Simulation summary

DFT (r2SCAN) gives bismuth substituting for germanium (Bi(Ge)) in copper germanium selenide (P31m, trigonal) (1 in 6) a ΔE_sub of -0.2 eV.

hybrid DFT (HSE06) predicts that Ti substituting for Zr in ZrNi2Al5 (I4/mmm) (1 in 5) has a ΔE_sub of 0.6 eV.

BEEF-vdW gives vanadium substituting for niobium in Ta2NbMoSe8 (P-6m2, hexagonal) (1 in 4) (remark: doubtful: it includes the strain energy of another functional's geometry) a ΔE_sub of 0.5 eV.

DFT (r2SCAN) predicts that a La3Co2Ga3(010) slab (C2/m, monoclinic) (10.9 Å film) has a nearest-neighbor distance averaged over all atoms of 2.526 Å, a slab thickness between the outermost nuclei of 9.408 Å and a separation of the closest pair of atoms of 2.183 Å.

OFR2 gives B2 IrAl (Pm-3m) a D(E) averaged from about 0.4 eV below to about 0.4 eV above EF of 0.359 states/eV per atom.

DFT (PBEsol) predicts that the (101) surface of Sc5Ru4Pt (P4/mmm) (9.4 Å film) has a D(E) averaged from about 0.2 eV below to about 0.2 eV above EF of 0.844 states/eV per atom.

rVV10 gives Tl2ZrBr6 (R-3, rhombohedral) a calculated band gap of 2.4 eV.

DFT (PBEsol) gives nitrogen substituting for oxygen (N(O)) in K2LaO6I (Fm-3m, cubic) (16.7% N) a net spin magnetic moment per cell of 1 μ_B and a largest single-site spin moment (m_max) of 0.600 μ_B.

PBEsol+D3(BJ) gives a cubic magnesium germanide(111) slab (3.7 Å film) (remark: doubtful: it includes the strain energy of another functional's geometry) a specific surface energy of 0.9 J m-2.

MACE-MPA-0 (machine-learned potential) predicts that a neutral vacancy on the oxygen sublattice (V(O)) in SrAgO2 (P4/mmm, tetragonal) (32-atom cell, from the pure elements) has a formation enthalpy of 1.7 eV.

DFT (r2SCAN) gives ordered Ba0.25Sr0.75InP (I4mm, tetragonal) a D(E) averaged from about 0.4 eV below to about 0.4 eV above EF of 0.245 states/eV per atom, a shear modulus (VRH average) of 23.78 GPa, an isotropic Young's modulus in the Voigt–Reuss–Hill (VRH) scheme of 58.62 GPa, an ω_max(Γ) of the simulation cell of 335.0 cm⁻¹, a SrInP–BaInP mixing energy (P4/nmm endmembers as reference) of 10.89 meV/atom and a Hill-averaged Poisson ratio of 0.232.

DFT (PBEsol) gives an ordered CdS0.6Se0.4(100) slab (Immm, orthorhombic) (3.9 Å film) a valence band maximum below the vacuum level of 5.6 eV.

OFR2 gives tin substituting for aluminum (Sn(Al)) in AlBiS2 (C2/m, monoclinic) (1 in 8) a D(E) averaged from about 0.4 eV below to about 0.4 eV above EF of 0.122 states/eV per atom.

r²SCAN+rVV10 gives SrNi2ZnF8 (Cmmm, orthorhombic) (remark: doubtful) a me* of 6.60 mₑ.

DFT (r2SCAN) predicts that a neutral Mo vacancy in MoPt9Cu2 (P4/mmm) (48-atom cell, from the pure elements) has a formation enthalpy of 1.2 eV.

hybrid DFT (HSE06) gives mercury substituting for aluminum (Hg(Al)) in aluminum oxide (Pbcn, orthorhombic) (1 in 16) a calculated largest eigenvalue gap in the neighborhood of the Fermi level of 4.204 eV, a calculated energy of the lowest unoccupied state relative to the highest occupied state of 1.347 eV, a net spin magnetic moment per cell of 1 μ_B and a largest single-site spin moment (m_max) of 0.262 μ_B. As measured, undoped Al2O3 (phase not stated) has a band gap of 8.85 eV (perpendicular orientation).